First-principles data

## interstitial O near the HfO$_2$/GaN(0001) interface, 1.0 Å into the amorphous HfO2 from interface 1, the Ga face, (0001), of GaN against HfO2, bonded to 2 Ga + 1 N at charge +2, bonded to 1 Ga + 2 Hf at charge -2
HSE results
remark: one site in one model; includes a wider rearrangement of the stack; the defect moves or rebonds away from this site; not converged with the cell's size; this method missed its lab check; includes rebonding
1D configuration coordinate offset ΔQ, charge states 0/-2: 39.6 amu^½ Å